Compound  System  Method  Remark  Result
clean In0.5Ga0.5As(110) surface  etch step CH3Cl(g) → CH3 (on 1 As) + Cl (on 1 In) (CH3Cl breaking its C-Cl bond), 1.46 nm² supercell  r2SCAN+rVV10  its k-points omit Γ, so the gap may be too wide; the alloy is an ordered stand-in  calculated E_gap (thin slab, incl. surface states, before reaction) 1.64 eV; calculated thin-slab bandgap (transition state, surface states included) 1.64 eV; calculated post-reaction thin-slab bandgap (products adsorbed, surface states included) 1.60 eV
β-Si3N4(0001) with 6.0 NH2 and 6.0 NH per nm²  reaction B-N-H* + Ti(NMe2)4 → B-N-Ti(NMe2)3* + HNMe2 (next cycle's ligand exchange; following N-H* + BCl3 → N-BCl2* + HCl and then N-BCl2* + NH3 → N-BCl(NH2)* + HCl and then N-BCl(NH2)* + NH3 → N-B(NH2)2* + HCl; the grafted B is bonded to one NH of the surface), 1.50 nm² cell  HSE06-D3(BJ)//r2SCAN+rVV10  -  calculated energy gap of the unreacted thin slab including surface states 4.17 eV; vacuum-aligned highest occupied eigenvalue of the initial slab -4.92 eV; pre-reaction slab LUMO (vs. vacuum) -0.75 eV; calculated gap between the highest occupied and lowest unoccupied levels of the reacted thin slab (surface states included, any gaseous product removed) 4.05 eV; energy of the slab's highest occupied state with respect to vacuum after reaction and desorption of any gaseous byproduct -4.93 eV; slab LUMO energy relative to vacuum after the reaction step (any gaseous product removed) -0.88 eV
(101)-oriented α-cristobalite SiO2 with 4.9 single surface silanol groups per square nanometer  etch step (*CH2)SiF3 + HF(g) + NH3(g) → *CH3 + NH3(g) + SiF4(g) (HF breaking the last Si-C back bond, with NH3 as the proton's relay), 1.63 nm² supercell  r2SCAN+rVV10  the saddle covers only a later part of the step  calculated thin-slab bandgap (transition state, surface states included) 5.63 eV
H/Ge(111) at a coverage of one H on every top-layer Ge atom  etch step (*Ge)GeF3 + HF(g) + NH3(g) → *GeH + GeF4(g) + NH3(g) (HF breaking the last Ge-Ge back bond, with NH3 as the proton's relay; once the site has reacted with 2 HF), 1.25 nm² supercell  HSE06-D3(BJ)//r2SCAN+rVV10  its k-points omit Γ, so the gap may be too wide; the saddle covers only a later part of the step  calculated thin-slab bandgap (transition state, surface states included) 1.32 eV
4H-SiC(11-20) surface covered with H atoms  neutral Ga atom on Si's site, 1.07 nm² surface cell  HSE06-D3(BJ)//r2SCAN+rVV10  its electronic state is in doubt; its k-points omit Γ, so the gap may be too wide  calculated E_gap (slab with surface states), Ga in the second atomic layer 0.42 eV; HOMO energy of the slab with Ga in the second atomic layer vs. vacuum -5.87 eV; lowest empty level of the slab with Ga in the second atomic layer, with respect to the vacuum level -5.45 eV; calculated gap of the thin slab with its surface states (with Ga in the third atomic layer) 0.42 eV; highest occupied level of the slab (with Ga in the third atomic layer, relative to vacuum) -5.84 eV; lowest unoccupied level of the slab (with Ga in the third atomic layer, relative to vacuum) -5.42 eV
bare monoclinic HfO2(-111)  reaction H2O → OH* + H* (dissociative adsorption), 1.31 nm² cell  HSE06-D3(BJ)//r2SCAN+rVV10  -  calculated energy gap of the unreacted thin slab including surface states 5.62 eV; vacuum-aligned highest occupied eigenvalue of the initial slab -7.55 eV; pre-reaction slab LUMO (vs. vacuum) -1.94 eV; calculated electronic gap of the thin slab model with its surface states in the TS structure 5.62 eV; calculated electronic gap of the thin slab model with its surface states after reaction and before any product desorbs 5.65 eV
(2×1) Si0.5Ge0.5(100) with one hydrogen atom chemisorbed on each atom of the surface dimers  etch step (*GeH)(*Si)2Si(OH) + H2O(g) + H2O(g) → (*GeH)(*Si)Si(OH)2 + *SiH + H2O(g) (H2O breaking the Si-Si back bond, with a second H2O as the proton's relay), 1.22 nm² surface cell, reaction at Si breaking its 2.36 Å bond, initial-state bond distances 1.66 Å (O), 2.35 Å (Si), 2.36 Å (Si) and 2.47 Å (Ge)  HSE06-D3(BJ)//r2SCAN+rVV10  its k-points omit Γ, so the gap may be too wide; one random arrangement of the alloy  calculated E_gap (thin slab, incl. surface states, before reaction) 2.01 eV; pre-reaction highest occupied energy level of the slab with respect to vacuum -5.20 eV; E_LUMO (slab, before reaction, vs. vacuum) -3.19 eV; calculated thin-slab bandgap (transition state, surface states included) 1.88 eV; calculated electronic band gap of the thin slab model at the end of the step, including surface states, with any evolved gas removed 2.14 eV; slab HOMO energy vs. vacuum after reaction, with any gas-phase product removed -5.20 eV
(-111) surface of monoclinic ZrO2, hydroxylated with 4.5 bridging OH per nm²  reaction O-H* + Si2Cl6 → O-Si(SiCl3)Cl2* + HCl (first ligand exchange; SiCl3 = trichlorosilyl), 1.33 nm² surface cell  HSE06-D3(BJ)//r2SCAN+rVV10  the saddle covers only part of the step  calculated electronic gap of the thin slab model with its surface states in the TS structure 4.19 eV
bare diamond(100) with symmetric dimers (2×1)  etch step NF3(g) → F (on 1 C) + NF2 (near the surface, with no covalent bond to it) (NF3 breaking its N-F bond), 1.01 nm² supercell  HSE06-D3(BJ)//r2SCAN+rVV10  its k-points omit Γ, so the gap may be too wide; r2SCAN+rVV10's magnetism here may be an artefact  calculated E_gap (thin slab, incl. surface states, before reaction) 2.64 eV; pre-reaction highest occupied energy level of the slab with respect to vacuum -6.36 eV; E_LUMO (slab, before reaction, vs. vacuum) -3.73 eV; calculated thin-slab bandgap (transition state, surface states included) 2.23 eV
H/Si(111) at a coverage of one H on every top-layer Si atom  etch step (*Si)2SiBr2 → the surface without it + SiBr2(g) (SiBr2 leaving; once the site has reacted with 1 HBr), 1.15 nm² supercell  HSE06-D3(BJ)//r2SCAN+rVV10  its k-points omit Γ, so the gap may be too wide  calculated E_gap (thin slab, incl. surface states, before reaction) 1.91 eV; pre-reaction highest occupied energy level of the slab with respect to vacuum -5.64 eV; E_LUMO (slab, before reaction, vs. vacuum) -3.73 eV; calculated electronic band gap of the thin slab model at the end of the step, including surface states, with any evolved gas removed 1.09 eV; slab HOMO energy vs. vacuum after reaction, with any gas-phase product removed -5.20 eV; lowest unoccupied energy level of the slab relative to vacuum after the reaction step and removal of any gaseous product -4.11 eV
clean InP(110) surface  reaction Sb(CH3)3(g) → Sb(CH3)2* + CH3* (dissociative adsorption; Sb(CH3)2 goes to the P atom and CH3 to the In atom) at two top atoms that face each other across a trough (bare In and bare P), 1.47 nm² surface cell  HSE06-D3(BJ)//r2SCAN+rVV10  its k-points omit Γ, so the gap may be too wide  calculated energy gap of the unreacted thin slab including surface states 2.37 eV; vacuum-aligned highest occupied eigenvalue of the initial slab -5.83 eV; pre-reaction slab LUMO (vs. vacuum) -3.46 eV; calculated electronic gap of the thin slab model with its surface states in the TS structure 2.08 eV; calculated electronic gap of the thin slab model with its surface states after reaction and before any product desorbs 2.29 eV
bare wurtzite ZnO(10-10)  reaction AlCl3 → AlCl2* + Cl* (dissociative adsorption), 1.34 nm² surface cell  HSE06-D3(BJ)//r2SCAN+rVV10  -  calculated energy gap of the unreacted thin slab including surface states 2.51 eV; vacuum-aligned highest occupied eigenvalue of the initial slab -6.72 eV; pre-reaction slab LUMO (vs. vacuum) -4.21 eV; calculated electronic gap of the thin slab model with its surface states in the TS structure 2.51 eV; calculated electronic gap of the thin slab model with its surface states after reaction and before any product desorbs 2.46 eV
otherwise pristine AlN(11-20) surface  reaction NH3(g) + Cl* → NH2* + HCl(g) (exchange with a surface group; the molecule's H atom bonds to the surface group's Cl atom, and the rest of the molecule stays on the surface) at a surface Al atom, next to one H-capped N atom, supercell area 1.07 nm²  HSE06-D3(BJ)//r2SCAN+rVV10  its k-points omit Γ, so the gap may be too wide  calculated energy gap of the unreacted thin slab including surface states 4.35 eV; vacuum-aligned highest occupied eigenvalue of the initial slab -6.75 eV; pre-reaction slab LUMO (vs. vacuum) -2.40 eV; calculated gap between the highest occupied and lowest unoccupied levels of the reacted thin slab (surface states included, any gaseous product removed) 4.21 eV; energy of the slab's highest occupied state with respect to vacuum after reaction and desorption of any gaseous byproduct -6.02 eV; slab LUMO energy relative to vacuum after the reaction step (any gaseous product removed) -1.81 eV
bare Cu2O(111)  reaction WF6 → WF5* + F* (dissociative adsorption), 1.24 nm² surface cell  HSE06-D3(BJ)//r2SCAN+rVV10  -  calculated energy gap of the unreacted thin slab including surface states 2.05 eV; vacuum-aligned highest occupied eigenvalue of the initial slab -5.84 eV; pre-reaction slab LUMO (vs. vacuum) -3.79 eV
2×1-reconstructed silicon (001) surface passivated with hydrogen  neutral Ga atom on Si's site, 2.36 nm² surface cell  HSE06-D3(BJ)//r2SCAN+rVV10  its electronic state is in doubt; its k-points omit Γ, so the gap may be too wide  calculated thin-slab gap with Ga located in the top atomic layer 0.31 eV; vacuum-aligned HOMO energy of the slab with Ga in the top atomic layer -5.40 eV; LUS of the slab with Ga in the top atomic layer vs. E_vac -5.09 eV; calculated gap of the thin slab with its surface states (with Ga in the third atomic layer (between the dimer rows)) 0.15 eV; highest occupied level of the slab (with Ga in the third atomic layer (between the dimer rows), relative to vacuum) -5.33 eV; lowest unoccupied level of the slab (with Ga in the third atomic layer (between the dimer rows), relative to vacuum) -5.17 eV
bare InAs(110)  etch step Cl2(g) → Cl (on 1 As) + Cl (on 1 In) (Cl2 breaking its Cl-Cl bond), 1.57 nm² cell  HSE06-D3(BJ)//r2SCAN+rVV10  its k-points omit Γ, so the gap may be too wide  calculated E_gap (thin slab, incl. surface states, before reaction) 1.99 eV; pre-reaction highest occupied energy level of the slab with respect to vacuum -5.54 eV; E_LUMO (slab, before reaction, vs. vacuum) -3.55 eV; calculated post-reaction thin-slab bandgap (products adsorbed, surface states included) 1.98 eV